When monoclinic ordered Rb₂MgI₀.₅Cl₀.₅Br₃ [C2/m, No. 12] is calculated with LC-ωPBE (remark: doubtful: it includes the strain energy of another functional's geometry), the ΔH_mix relative to Rb₂MgClBr₃ (Immm) and Rb₂MgIBr₃ (Immm) is 0.423 meV atom⁻¹.